First-principles data

Within RPBE on r2SCAN geometries, interstitial Zr in amorphous Ni<sub>55</sub>W<sub>45</sub> (initial guess: largest voids, structure relaxed, mean across sites) (remark: not checked against measurements; a learned potential made the glass; other atoms move most in some hops) is found to have a solution energy at the saddle point of the lowest-barrier hop, relative to bulk Zr of 2.35 eV.
interstitial Ti in amorphous Pd<sub>80</sub>Si<sub>20</sub> (initial guess: largest voids, structure relaxed, mean across sites) was studied in PBEsol on r2SCAN geometries (remark: not checked against measurements; a learned potential made the glass; other atoms move most in some hops), where its solution energy at the saddle point of the lowest-barrier hop, relative to bulk Ti equals -0.45 eV.
an extra Ag atom in amorphous Ta36Si14N50 (relaxed from the largest voids, mean over sites) was studied in DFT (r2SCAN) (remark: this method missed its lab check; a learned potential made the glass; other atoms move most in some hops; some hops don't start from their lowest state; the glass settled further at some sites; an estimate, as the glass settled further at some sites; single hops understate the barrier to diffusion), where its solution energy at the saddle point of the lowest-barrier hop, relative to bulk Ag equals 3.26 eV.
interstitial Ta in amorphous Ta<sub>40</sub>W<sub>35</sub>Si<sub>25</sub> (initial guess: largest voids, structure relaxed, mean across sites) was studied in DFT (r2SCAN) (remark: this method missed its lab check; a learned potential made the glass; other atoms move most in some hops; some hops don't start from their lowest state; the glass settled further at some sites; an estimate, as the glass settled further at some sites; single hops understate the barrier to diffusion), where its solution energy at the saddle point of the lowest-barrier hop, relative to bulk Ta equals 2.79 eV.